Calculated properties

HSE06 run on Mo₂Ge₃(001) surface [C2/m], 8.0 Å thin film finished: vacuum work function = 4.73 eV
LDA run on NbW₃S₄Te₄ [Pm] finished: density of states within about 0.4 eV of the Fermi energy = 0.423 states/eV per atom